DFT results

crystal, system, theory, remark, result
"Fe–Hg pair (neutral atoms, isolated)", "state: lowest found, energy reference: free atoms", scalar-relativistic MP2, not checked against measurements, interaction energy ΔE_int at 0.35 Å 7475.4 eV; interaction energy ΔE_int at 0.8 Å 448.1 eV; interaction energy ΔE_int at 0.9 Å 273.3 eV; interaction energy ΔE_int at 1 Å 173.3 eV; interaction energy ΔE_int at 1.2 Å 74.08 eV; interaction energy ΔE_int at 1.3 Å 49.84 eV
"F–Na pair (neutral atoms, isolated)", "state: lowest found, energy reference: free atoms", scalar-relativistic r2SCAN, not checked against measurements, interaction energy ΔE_int at 0.35 Å 720.3 eV; interaction energy ΔE_int at 0.4 Å 504.4 eV; interaction energy ΔE_int at 0.45 Å 359.8 eV; interaction energy ΔE_int at 0.5 Å 261.4 eV; interaction energy ΔE_int at 0.6 Å 146.1 eV; interaction energy ΔE_int at 0.7 Å 88.57 eV
"N–Sr pair (neutral atoms, isolated)", "state: lowest found, energy reference: free atoms", scalar-relativistic LDA, not checked against measurements, interaction energy ΔE_int at 0.45 Å 775.5 eV; interaction energy ΔE_int at 0.5 Å 576.0 eV; interaction energy ΔE_int at 0.6 Å 336.1 eV; interaction energy ΔE_int at 0.7 Å 200.8 eV; interaction energy ΔE_int at 0.8 Å 118.4 eV; interaction energy ΔE_int at 0.9 Å 69.01 eV
"Ne–Nb pair (neutral atoms, isolated)", "state: lowest found, energy reference: free atoms", scalar-relativistic r2SCAN, not checked against measurements, interaction energy ΔE_int at 1.8 Å 1.995 eV; interaction energy ΔE_int at 2 Å 0.714 eV; interaction energy ΔE_int at 2.2 Å 0.246 eV; interaction energy ΔE_int at 2.4 Å 0.085 eV; interaction energy ΔE_int at 2.6 Å 0.030 eV
an isolated pair of neutral N and Kr atoms, "lowest electronic state found, relative to the separate atoms", scalar-relativistic PBE0, not checked against measurements, interaction energy ΔE_int at 1.5 Å 4.999 eV; interaction energy ΔE_int at 1.6 Å 3.752 eV; interaction energy ΔE_int at 1.8 Å 2.649 eV; interaction energy ΔE_int at 2 Å 1.959 eV; interaction energy ΔE_int at 2.2 Å 1.040 eV; interaction energy ΔE_int at 2.4 Å 0.533 eV
an isolated pair of neutral Zr and Rh atoms, "lowest electronic state found, relative to the separate atoms", scalar-relativistic PBE0, not checked against measurements, interaction energy ΔE_int at 1.3 Å 36.19 eV; interaction energy ΔE_int at 1.4 Å 19.40 eV; interaction energy ΔE_int at 1.5 Å 9.075 eV; interaction energy ΔE_int at 1.6 Å 2.827 eV; interaction energy ΔE_int at 1.8 Å -3.003 eV; interaction energy ΔE_int at 2 Å -4.555 eV
an isolated pair of neutral Se and Te atoms, "lowest electronic state found, relative to the separate atoms", scalar-relativistic ωB97M-V, not checked against measurements, interaction energy ΔE_int at 0.7 Å 874.4 eV; interaction energy ΔE_int at 0.8 Å 532.5 eV; interaction energy ΔE_int at 0.9 Å 327.4 eV; interaction energy ΔE_int at 1 Å 207.2 eV; interaction energy ΔE_int at 1.1 Å 135.1 eV; interaction energy ΔE_int at 1.2 Å 89.63 eV
"Na–Ag pair (neutral atoms, isolated)", "state: lowest found, energy reference: free atoms", scalar-relativistic MP2, not checked against measurements, interaction energy ΔE_int at 1.8 Å 1.622 eV; interaction energy ΔE_int at 2 Å -0.215 eV; interaction energy ΔE_int at 2.2 Å -1.071 eV
"Ir–Bi pair (neutral atoms, isolated)", "state: lowest found, energy reference: free atoms", scalar-relativistic LDA, "not checked against measurements; lacks spin-orbit coupling, which matters here", interaction energy ΔE_int at 2 Å -2.101 eV; interaction energy ΔE_int at 2.2 Å -4.442 eV; interaction energy ΔE_int at 2.4 Å -4.704 eV
"Li–C pair (neutral atoms, isolated)", "state: lowest found, energy reference: free atoms", scalar-relativistic r2SCAN, not checked against measurements, interaction energy ΔE_int at 0.25 Å 341.6 eV; interaction energy ΔE_int at 0.3 Å 230.6 eV; interaction energy ΔE_int at 0.35 Å 159.7 eV; interaction energy ΔE_int at 0.4 Å 113.2 eV; interaction energy ΔE_int at 0.45 Å 82.15 eV; interaction energy ΔE_int at 0.5 Å 60.99 eV
an isolated pair of neutral Ni and Re atoms, "lowest electronic state found, relative to the separate atoms", scalar-relativistic Hartree-Fock, not checked against measurements, interaction energy ΔE_int at 0.8 Å 408.3 eV; interaction energy ΔE_int at 0.9 Å 238.6 eV
an isolated pair of neutral Ge and Kr atoms, "lowest electronic state found, relative to the separate atoms", scalar-relativistic ωB97M-V, not checked against measurements, interaction energy ΔE_int at 0.25 Å 11649.2 eV; interaction energy ΔE_int at 0.3 Å 7512.8 eV; interaction energy ΔE_int at 0.35 Å 5020.9 eV; interaction energy ΔE_int at 0.4 Å 3514.1 eV; interaction energy ΔE_int at 0.45 Å 2509.5 eV; interaction energy ΔE_int at 0.5 Å 1834.4 eV
an isolated pair of neutral Ne and Cd atoms, "lowest electronic state found, relative to the separate atoms", scalar-relativistic CCSD(T), not checked against measurements, interaction energy ΔE_int at 3 Å 0.065 eV
an isolated pair of neutral Cl atoms, "lowest electronic state found, relative to the separate atoms", scalar-relativistic MP2, not checked against measurements, interaction energy ΔE_int at 0.35 Å 1822.6 eV; interaction energy ΔE_int at 0.4 Å 1290.7 eV; interaction energy ΔE_int at 0.45 Å 939.1 eV; interaction energy ΔE_int at 0.5 Å 703.6 eV; interaction energy ΔE_int at 0.6 Å 426.7 eV; interaction energy ΔE_int at 0.7 Å 279.5 eV
"Ir–Au pair (neutral atoms, isolated)", "state: lowest found, energy reference: free atoms", scalar-relativistic LDA, not checked against measurements, interaction energy ΔE_int at 1 Å 328.2 eV; interaction energy ΔE_int at 1.1 Å 202.8 eV
"S–Cs pair (neutral atoms, isolated)", "state: lowest found, energy reference: free atoms", scalar-relativistic PBE0, not checked against measurements, interaction energy ΔE_int at 1.2 Å 79.63 eV; interaction energy ΔE_int at 1.3 Å 53.51 eV; interaction energy ΔE_int at 1.4 Å 35.47 eV; interaction energy ΔE_int at 1.5 Å 23.35 eV; interaction energy ΔE_int at 1.6 Å 15.23 eV; interaction energy ΔE_int at 1.8 Å 5.858 eV
"N–Cs pair (neutral atoms, isolated)", "state: lowest found, energy reference: free atoms", scalar-relativistic Hartree-Fock, not checked against measurements, interaction energy ΔE_int at 0.5 Å 797.3 eV; interaction energy ΔE_int at 0.6 Å 459.9 eV; interaction energy ΔE_int at 0.7 Å 283.7 eV; interaction energy ΔE_int at 0.8 Å 182.2 eV; interaction energy ΔE_int at 0.9 Å 117.5 eV; interaction energy ΔE_int at 1 Å 74.36 eV
"Ne–Rb pair (neutral atoms, isolated)", "state: lowest found, energy reference: free atoms", scalar-relativistic Hartree-Fock, not checked against measurements, interaction energy ΔE_int at 0.2 Å 7147.8 eV; interaction energy ΔE_int at 0.25 Å 4517.8 eV; interaction energy ΔE_int at 0.3 Å 2968.7 eV; interaction energy ΔE_int at 0.35 Å 2023.1 eV; interaction energy ΔE_int at 0.4 Å 1429.0 eV; interaction energy ΔE_int at 0.45 Å 1044.5 eV
an isolated pair of neutral C and V atoms, "lowest electronic state found, relative to the separate atoms", scalar-relativistic r2SCAN, not checked against measurements; r2SCAN's free V atom has a configuration that isn't the lowest in CCSD(T), interaction energy ΔE_int at 0.6 Å 188.7 eV; interaction energy ΔE_int at 0.7 Å 102.7 eV; interaction energy ΔE_int at 0.8 Å 55.72 eV; interaction energy ΔE_int at 0.9 Å 29.98 eV; interaction energy ΔE_int at 1 Å 15.06 eV; interaction energy ΔE_int at 1.1 Å 6.515 eV
an isolated pair of neutral Fe and Xe atoms, "lowest electronic state found, relative to the separate atoms", scalar-relativistic PBE0, not checked against measurements, interaction energy ΔE_int at 1.3 Å 46.91 eV; interaction energy ΔE_int at 1.4 Å 31.33 eV; interaction energy ΔE_int at 1.5 Å 21.13 eV; interaction energy ΔE_int at 1.6 Å 14.38 eV; interaction energy ΔE_int at 1.8 Å 6.899 eV; interaction energy ΔE_int at 2 Å 3.377 eV
an isolated pair of neutral Ni and Se atoms, "lowest electronic state found, relative to the separate atoms", scalar-relativistic Hartree-Fock, not checked against measurements, interaction energy ΔE_int at 1.2 Å 40.48 eV; interaction energy ΔE_int at 1.3 Å 26.08 eV; interaction energy ΔE_int at 1.4 Å 16.84 eV; interaction energy ΔE_int at 1.5 Å 10.80 eV; interaction energy ΔE_int at 1.6 Å 6.790 eV; interaction energy ΔE_int at 1.8 Å 2.249 eV
an isolated pair of neutral B and Co atoms, "lowest electronic state found, relative to the separate atoms", scalar-relativistic PBE0, not checked against measurements, interaction energy ΔE_int at 0.8 Å 46.30 eV; interaction energy ΔE_int at 0.9 Å 25.04 eV; interaction energy ΔE_int at 1 Å 13.29 eV; interaction energy ΔE_int at 1.1 Å 6.566 eV; interaction energy ΔE_int at 1.2 Å 2.648 eV; interaction energy ΔE_int at 1.3 Å 0.176 eV
"N–Rb pair (neutral atoms, isolated)", "state: lowest found, energy reference: free atoms", scalar-relativistic ωB97M-V, not checked against measurements, interaction energy ΔE_int at 1.6 Å 2.535 eV; interaction energy ΔE_int at 1.8 Å 1.111 eV; interaction energy ΔE_int at 2 Å -0.224 eV; interaction energy ΔE_int at 2.2 Å -0.925 eV
an isolated pair of neutral K and Ru atoms, "lowest electronic state found, relative to the separate atoms", scalar-relativistic MP2, "not checked against measurements; less sure, as one determinant describes the pair poorly", interaction energy ΔE_int at 1.8 Å 2.389 eV
"Al–Ir pair (neutral atoms, isolated)", "state: lowest found, energy reference: free atoms", scalar-relativistic LDA, "not checked against measurements; lacks spin-orbit coupling, which matters here", interaction energy ΔE_int at 1.5 Å 6.837 eV; interaction energy ΔE_int at 1.6 Å 2.410 eV; interaction energy ΔE_int at 1.8 Å -2.547 eV; interaction energy ΔE_int at 2 Å -4.427 eV
"H–Ta pair (neutral atoms, isolated)", "state: lowest found, energy reference: free atoms", scalar-relativistic PBE0, not checked against measurements, interaction energy ΔE_int at 0.07 Å 7998.7 eV; interaction energy ΔE_int at 0.1 Å 4560.1 eV; interaction energy ΔE_int at 0.125 Å 3127.8 eV; interaction energy ΔE_int at 0.15 Å 2247.1 eV; interaction energy ΔE_int at 0.2 Å 1253.9 eV; interaction energy ΔE_int at 0.25 Å 758.4 eV
"K–Se pair (neutral atoms, isolated)", "state: lowest found, energy reference: free atoms", scalar-relativistic CCSD(T), not checked against measurements, interaction energy ΔE_int at 0.4 Å 2322.7 eV; interaction energy ΔE_int at 0.45 Å 1692.7 eV; interaction energy ΔE_int at 0.5 Å 1218.6 eV; interaction energy ΔE_int at 0.6 Å 678.4 eV; interaction energy ΔE_int at 0.7 Å 415.3 eV; interaction energy ΔE_int at 0.8 Å 270.8 eV
"C–Br pair (neutral atoms, isolated)", "state: lowest found, energy reference: free atoms", scalar-relativistic r2SCAN, not checked against measurements, interaction energy ΔE_int at 0.125 Å 9935.9 eV; interaction energy ΔE_int at 0.15 Å 7158.0 eV; interaction energy ΔE_int at 0.2 Å 4099.8 eV; interaction energy ΔE_int at 0.25 Å 2612.9 eV; interaction energy ΔE_int at 0.3 Å 1789.8 eV; interaction energy ΔE_int at 0.35 Å 1244.4 eV
"C–Sr pair (neutral atoms, isolated)", "state: lowest found, energy reference: free atoms", scalar-relativistic LDA, not checked against measurements, interaction energy ΔE_int at 0.9 Å 65.83 eV; interaction energy ΔE_int at 1 Å 38.87 eV; interaction energy ΔE_int at 1.1 Å 22.80 eV; interaction energy ΔE_int at 1.2 Å 13.28 eV; interaction energy ΔE_int at 1.3 Å 7.552 eV; interaction energy ΔE_int at 1.4 Å 3.996 eV
isolated Ca⁰–Ca⁰ atom pair, "state: lowest found, energy reference: free atoms", scalar-relativistic ωB97M-V, not checked against measurements, interaction energy ΔE_int at 1.8 Å 7.592 eV; interaction energy ΔE_int at 2 Å 4.794 eV; interaction energy ΔE_int at 2.2 Å 3.442 eV; interaction energy ΔE_int at 2.4 Å 2.730 eV; interaction energy ΔE_int at 2.6 Å 2.120 eV; interaction energy ΔE_int at 2.8 Å 1.606 eV
"O–Ca pair (neutral atoms, isolated)", "state: lowest found, energy reference: free atoms", scalar-relativistic r2SCAN, not checked against measurements, interaction energy ΔE_int at 0.35 Å 1029.7 eV; interaction energy ΔE_int at 0.4 Å 750.8 eV; interaction energy ΔE_int at 0.45 Å 564.1 eV; interaction energy ΔE_int at 0.5 Å 426.1 eV; interaction energy ΔE_int at 0.6 Å 236.6 eV; interaction energy ΔE_int at 0.7 Å 130.0 eV
"Mn–Ag pair (neutral atoms, isolated)", "state: lowest found, energy reference: free atoms", scalar-relativistic PBE0, not checked against measurements, interaction energy ΔE_int at 1.2 Å 55.26 eV; interaction energy ΔE_int at 1.3 Å 36.53 eV; interaction energy ΔE_int at 1.4 Å 24.21 eV; interaction energy ΔE_int at 1.5 Å 15.94 eV; interaction energy ΔE_int at 1.6 Å 10.07 eV; interaction energy ΔE_int at 1.8 Å 3.654 eV